Computed values

evGW@r2SCAN gives hexagonal SrNiO3 [P63/mmc] a computed minimum direct band gap of 4.190 eV and a median energy of optical excitations of 6.424 eV.
B3PW91 predicts that ordered GaTe0.625Se0.375 [Pm] (Pm atomic arrangement with 19% mixed pairs) has a computed minimum direct band gap of 1.554 eV.